DFT results

[PBE0] La5Ru3Al2 in I213 (remark: doubtful): computed largest gap near EF = 0.584 eV, computed HOMO-LUMO gap = 0.584 eV